First-principles data

[PBEsol] FeCoNi2 in I4/mmm: formation energy from the elements = -0.1 eV atom⁻¹
[PBEsol] TaNb3C4 in Pm-3m: formation energy from the elements = -0.7 eV atom⁻¹
[HSE06] GaB3P2Sb2 in Amm2 (remark: doubtful: it includes the strain energy of another functional's geometry): formation energy from the elements = 0.1 eV atom⁻¹
[r2SCAN] Ti4O5 in I4/m: formation energy from the elements = -3.0 eV atom⁻¹